Computed values

Crystal & Symmetry & System & Theory & Remark & Phonon-scattering resonance frequency f$_{res}$ [THz] \\
\hline
wurtzite AlN & P63mc & Br on N's site, charge +2 & r2SCAN + T-matrix & not checked against measurements; the defect's scattering is probably a little low; a weak resonance can come from the cell's size & 4.2 \\
beta-carborundum & - & Zn-on-C substitution (ZnC), defect charge +1, spin magnetic moment 3 μ$_B$ & HSE06 (partly with r2SCAN force constants) + T-matrix & not checked against measurements; the defect's scattering is probably a little low; a weak resonance can come from the cell's size; leaves out scattering by the defect's spin or reorientation; from a small supercell, whose images affect the defect strongly & 4.0 \\